Simulation summary

PBEsol predicts that La<sub>3</sub>Mn<sub>2</sub>O<sub>7</sub> in I4/mmm (remark: doubtful) has a cell volume per atom of 12 Å³/atom.
MACE-MPA-0 (machine-learned potential) gives orthorhombic Ag2BeGeSe4 in Ama2, No. 40 an ω<sub>max</sub>(Γ) of the simulation cell of 538.0 1/cm and an energy per atom referenced to the I-4 atomic arrangement of 95.63 meV per atom.